Calculated properties

gas-phase dissociation Sc(NEtMe)2(OH) → Sc(NEtMe)2 + OH by ωB97M-V//ωB97X-D3(BJ) (remark: not checked against measurements) -> bond dissociation energy at 0 K 5.58 eV
initially bare tetragonal SrTiO3(001), TiO2-ended, after replacing 2.5 O per nm² by S, simulation cell with a 1.21 nm² cross-section parallel to the surface by r²SCAN+rVV10 (remark: a rebuilt layer, which a real surface needn't reach; from a provisional projection) -> mean ICOHP of the intact back bonds to O before the modification (surface Sr bonded to 1 S of the added atoms) -0.57 eV, mean ICOHP of the intact back bonds to O after the modification (surface Sr bonded to 1 S of the added atoms) -0.57 eV
gaseous ZnEt(OSiMe3), name: ethyl(trimethylsiloxo)zinc by G0W0@ωB97X-D3(BJ)//ωB97X-D3(BJ) (remark: not checked against measurements) -> binding energy of occupied level 20 (counted from the highest, with levels of like energy grouped) 28.6 eV
SnF4(001), reaction Sn* + 4 F* + NH3(g) → Sn vacancy + SnF3(NH2)(g) + HF(g) at a top Sn atom (originally bonded to 6 F), 1.65 nm² cell by RPBE//r²SCAN+rVV10 (remark: r2SCAN+rVV10 missed its lab check on which materials etch) -> overall reaction energy per atom removed 1.79 eV
bare Ge(100), with buckled dimers (p(2×2)), surface Ge atom (bonded to 3 Ge, and to C of the adsorbate; 0.5 Å below the adsorbate-free surface's top heavy atom) beside intact adsorbed Pt(MeCp)Me3, coverage 0.78 per nm² by r²SCAN ΔSCF on r²SCAN+rVV10 geometries (remark: its lab check passed, but had no case like this; partly dissociated, with a bond stretched by over 18%; a 3p hole stands in for the 3d one; at best metastable, as a reacted form is lower) -> core-level Ge 3d5/2 binding energy (from the vacuum level of the adsorbate-free surface, calibrated to one measured line) 33.90 eV, core-level Ge 3d5/2 binding-energy shift (relative to the substrate's own line) 0.10 eV, initial-state part of the Ge 3d5/2 shift (relative to the substrate's own line) 0.04 eV, final-state (screening) part of the Ge 3d5/2 shift (relative to the substrate's own line) 0.06 eV
zero-bias junction of FE ZrO2(001) (Pca2_1) with Ti-terminated TiN(111) on both sides, 8 cation planes thick, rock-salt TiN strained to fit the film, abrupt single-domain model, polarization counted from cubic fluorite, with 1/2 O removed for each outermost cation at its top interface by TASK on r²SCAN+rVV10 geometries (remark: not checked against measurements; a band edge is near the Fermi level in r2SCAN+rVV10, so carriers may spill into the film; electrons in the film probably pin an interface's barrier; such voltages were far off in lab checks, mostly with the wrong sign) -> built-in voltage (top electron barrier minus bottom, at zero displacement field) -0.33 V
Na-doped CdTe (F-43m, 2.3×10²⁰ cm⁻³, 1.56% of Cd sites substituted), neutral dopants in a periodic supercell, lattice constants fixed at the undoped r2SCAN+rVV10 values, without SOC by LAK on r²SCAN geometries (remark: not checked against measurements) -> band velocity relative to the undoped band's (corrected for the array's band folding, at the Fermi surface) 0.94, spectral weight kept by the unfolded band (at the Fermi surface) 94 %, share of the band on Na (at the Fermi surface) 0.1 %, share of the band on the replaced atom before doping (at the Fermi surface) 0.3 %
reaction Ti(N(CH3)2)2Cl2* + H* → Ti(N(CH3)2)2Cl* + HCl* on Si-terminated C49-TiSi2(021) (axes a < c < b) by harmonic transition-state theory on rev-vdW-DF2 (remark: this method missed its lab check on barriers) -> log10 of the forward rate constant in s⁻¹ (200 °C, per site at unit coverages) -3.3, log10 of the forward rate constant in s⁻¹ (300 °C, per site at unit coverages) -0.5, log10 of the forward rate constant in s⁻¹ (400 °C, per site at unit coverages) 1.5, log10 of the backward rate constant in s⁻¹ (300 °C, per site at unit coverages) 9.3
zinc-blende AlSb, rhenium dopant on an aluminum site (Re_Al) by r²SCAN+rVV10 (remark: this charge state isn't settled) -> distance from the Re atom to its nearest neighbour, Sb (charge +1) 2.61 Å, displacement of the Re atom from the lattice site (charge +1) 0.07 Å
C dangling bond (backed by three C, a C on a Si site of the top layer) with added NH2 near the interface of SiO2 on the polar faces of 4H-SiC (model 4), 4H-SiC(0001) Si-face/SiO2, interface no. 1, 1.1 Å on the semiconductor side by HSE06 (remark: one site in one model; the defect moves or rebonds away from this site; its depth differs with its charge) -> net spin moment (charge state +1) 1 μB, largest Hirshfeld spin of one atom, on C (charge state +1) 0.57 μB
pristine aluminum (111) substrate, F atom (bonded to 2 Al of the surface; one of 2 alike) of the adsorbed product of the step WF5* → WF4* + F* (earlier: WF6 dissociates at its bond to F), θ = 0.91 nm⁻² by PBEsol ΔSCF on r²SCAN+rVV10 geometries (remark: not checked against measurements; not fully relaxed in its magnetic state; may be in another magnetic state; the product may have lower forms) -> core-level F 1s binding-energy shift (relative to F bonded to W in gaseous WF6, after adding the adsorbate-free surface's work function) -3.30 eV
nitrided SiO2 on Si0.75Ge0.25(110) strained to Si, N dangling bond (backed by two Si) (charge 0; spin moment 1 μB; 0.2 Å into the Si0.75Ge0.25 from the interface; nearest its centre are N at 0.0 Å, Si at 1.7 Å and Si at 1.7 Å) in a stack by PBEsol on HSE06 geometries (remark: atoms' shifts narrowly missed their lab check; one small model of the interface; the defect has rebonded away from its first site) -> initial-state O 1s binding-energy shift caused by the defect (one atom 2.8 Å from the defect's centre, the higher in value of 2 sorts there) 0.26 eV, initial-state Si 2p binding-energy shift caused by the defect (one atom 2.9 Å from the defect's centre) -0.19 eV, initial-state Si 2p binding-energy shift caused by the defect (one atom 3.4 Å from the defect's centre) -0.03 eV, initial-state Si 2p binding-energy shift caused by the defect (one atom 3.5 Å from the defect's centre) -0.11 eV, initial-state O 1s binding-energy shift caused by the defect (one atom 3.6 Å from the defect's centre) 0.15 eV, initial-state Si 2p binding-energy shift caused by the defect (one atom 3.7 Å from the defect's centre) 0.29 eV
clean TiN(100) surface, surface Ti atom (bonded to 5 N, and to C of the adsorbate; 0.1 Å below the adsorbate-free surface's top heavy atom; one of 2 alike) beside intact adsorbed CF, θ = 0.86 nm⁻² by r²SCAN ΔSCF on r²SCAN+rVV10 geometries (remark: its lab check passed, but had no case like this; at best metastable, as a reacted form is lower) -> core-level Ti 2p3/2 binding-energy shift (relative to the substrate's own line) 0.12 eV, initial-state part of the Ti 2p3/2 shift (relative to the substrate's own line) 0.09 eV, final-state (screening) part of the Ti 2p3/2 shift (relative to the substrate's own line) 0.03 eV
atomic oxygen bound to Ru(10-15) in the presence of 1.8 preadsorbed Cp ligands per nm², 1.69 nm² of surface per periodic cell by RPBE//rev-vdW-DF2 (remark: the same calculation in rev-vdW-DF2 missed its lab check on clean surfaces; the clean surface's cell may differ in width) -> change in adsorption energy from the clean surface (positive if weaker) -0.09 eV
monoclinic HfO2(-111) with hydroxyl coverages of 2.3 OH/nm² (terminal) and 2.3 OH/nm² (bridging), reaction O-Co(C5H5)* + H2O → O-Co(OH)* + CpH (co-reactant's ligand exchange; following O-H* + CoCp2 → O-Co(C5H5)* + CpH; the grafted Co is bonded to two O of the surface), cell cross-section 1.31 nm² parallel to the surface by HSE06-D3(BJ)//r²SCAN+rVV10 (remark: not checked against measurements) -> adsorption energy before reaction (negative if bound) -1.29 eV, reaction energy (from the separated reactants to the separated products) 0.23 eV, reaction energy (from the separated reactants to the adsorbed products, before desorption) -0.51 eV, desorption energy of the gaseous product 0.74 eV
β-Ga2O3 [C2/m], Ge on Ga's site next to N on O's site, in its lowest form at each charge by HSE06 (remark: not checked against measurements) -> lowest principal value of the elastic dipole (positive if it expands the crystal) (charge 0) -0.2 eV, middle principal value of the elastic dipole (positive if it expands the crystal) (charge 0) 0.1 eV, highest principal value of the elastic dipole (positive if it expands the crystal) (charge 0) 2.6 eV
amorphous ternary oxide containing gallium and zinc in a mole ratio of 2 to 1, Ga atom (neighbours O at 1.84, 1.89 and 2.14 Å; H at 1.80 Å; nearest metal Zn at 2.70 Å; 1.8 Å from the defect) with the most spin in its sphere at an O vacancy holding one H (charge 0; as H on metal; the missing O was bonded to 2 Ga and 1 Zn; nearest metals Ga at 1.8 Å, Zn at 2.0 Å, Ga at 2.4 Å, Ga at 2.6 Å and Zn at 3.2 Å) by HSE06 on r²SCAN geometries (remark: a learned potential made the glass; it may ionize in a larger cell; this form is never the stable one in HSE06) -> net s spin on the atom (in its PAW sphere) 0.128 electrons, net p spin on the atom (in its PAW sphere) 0.101 electrons, net d spin on the atom (in its PAW sphere) 0.008 electrons
O-deficient site (V_O) with added N close to the a-HfO2/a-In2O3 interface, z = 2.0 Å into amorphous HfO2, with z = 0 at interface 1 by r2SCAN (remark: one site in one model; one charge is only metastable; includes a wider rearrangement of the stack; the same calculation in HSE06 missed its lab check) -> transition level above valence band of amorphous In2O3 (+2/+1) 1.21 eV, transition level above valence band of amorphous In2O3 (+1/0) 1.89 eV, transition level above valence band of amorphous In2O3 (+1/-1) 1.49 eV
the reaction SiBr2Cl2* → SiBr2Cl* + Cl* on Sc/Si-terminated ScSi(010) (axes c < a < b) by rev-vdW-DF2 (remark: this method missed its lab check; it probably has a faster way to split; only an estimate, as no saddle converged; a reactant or product has no intact minimum) -> energy of the transition state relative to the gas-phase reactant -0.51 eV
pristine iridium (111) substrate, O atom (bonded to C; O-C 1.18 Å; one of 4 alike) of intact adsorbed dicobalt hexacarbonyl tert-butylacetylene, θ = 0.63 nm⁻² by RPBE ΔSCF on r²SCAN+rVV10 geometries (remark: not checked against measurements; partly dissociated, with a bond stretched by over 18%; at best metastable, as a reacted form is lower) -> core-level O 1s binding-energy shift (relative to O bonded to C in gaseous CCTBA, after adding the adsorbate-free surface's work function) -3.03 eV
Mo((CH3)3CN)2(N(CH3)2)2* dissociating to Mo(CH3C(CH2)(CH3)N)((CH3)3CN)(N(CH3)2)2* + H* on Mo(110) with θ(B) = 24.0 nm⁻², 1.75 nm² of surface per periodic cell by harmonic transition-state theory on rev-vdW-DF2 (remark: this method missed its lab check on clean surfaces' barriers; the barrier may be far too high, as the path may not begin at the reactant's lowest pose; the search may have missed a lower arrangement of the layer; may be too fast, as any rise to the separated fragments isn't counted) -> log10 of the forward rate constant in s⁻¹ (200 °C) -7.2, log10 of the forward rate constant in s⁻¹ (300 °C) -4.0, log10 of the forward rate constant in s⁻¹ (400 °C) -1.8
4H-SiC, phosphorus–chlorine complex (P_C–Cl_C), 4H polytype, charge -1, spin 1/2, on the hexagonal site of C and the quasi-cubic site of C, about C1 symmetry, nucleus: C with 4 Si at 1.84 to 1.89 Å, 1.84 Å from the atom with the most spin by DD-PBE0 on HSE06 geometries (remark: probably depends on the cell's size) -> isotropic ¹³C hyperfine coupling a 21.8 MHz, axial ¹³C hyperfine coupling b (A∥ = a + 2b) 1.81 MHz, net spin on the atom (in its Voronoi cell) 0.027 electrons
amorphous ternary oxide containing indium and zinc in a mole ratio of 1 to 5, O atom (bonded to 1 In and 3 Zn; 3.15 Å from the defect) at interstitial H (charge -1; as a hydroxyl; nearest metals Zn at 2.3 Å, Zn at 2.5 Å, Zn at 2.5 Å, Zn at 2.5 Å and In at 2.8 Å) by LAK on r²SCAN geometries (remark: such values missed their lab check; a learned potential made the glass; it may ionize in a larger cell; metals trap two of the electrons, and in HSE06 such forms are almost never as stable as charge +1; includes a lasting rearrangement of the glass) -> quadrupole coupling C_Q of ¹⁷O 1.12 MHz
amorphous InGaZnO_x (In/Ga/Zn molar ratio 2/3/1), In atom (with a share of the trapped electrons; neighbours O at 2.11, 2.17 and 2.20 Å; nearest metal In at 2.98 Å; 2.42 Å from the defect) at interstitial H (charge -1; as a hydroxyl; nearest metals Zn at 2.2 Å, In at 2.4 Å, In at 2.6 Å, In at 2.8 Å and Ga at 3.3 Å) by LAK on r²SCAN geometries (remark: such values missed their lab check, which had only other elements; a learned potential made the glass; metals trap two of the electrons, and in HSE06 such forms are almost never as stable as charge +1) -> quadrupole coupling C_Q of ¹¹⁵In -364 MHz, field-gradient asymmetry η 0.27